DFT results

crystal & case & method & remark & most stable defect charge state with the Fermi energy at the amorphous HfO$_2$ valence-band edge [e] & charge state of lowest formation energy at the conduction band minimum of amorphous HfO$_2$ [e] \\
\hline
near-interface oxygen vacancy in a-HfO$_2$/a-SiO$_2$ & 3.1 Å from interface 1 in a-SiO$_2$, coordinated by 2 Si & HISS & one site in one model; shallow levels aren't counted & 2 & -2 \\
near-interface oxygen vacancy in a-HfO$_2$/a-Al$_2$O$_3$ & 5.1 Å from interface 2 in a-Al$_2$O$_3$, coordinated by 3 Al & HISS & one site in one model; shallow levels aren't counted; a lower structure may be missing & 2 & 0.00 \\